r2SCAN meta-GGA predicts that Ca3Ac2Ge4 (P21/c) has a compression modulus of 52 GPa.